Simulation summary

Compound, Space group, System, Theory, Formation enthalpy [eV]
AuSiSr, "P3m1, trigonal", "neutral Au vacancy defect, 54-atom cell, from the pure elements", r2SCAN meta-GGA, 2.39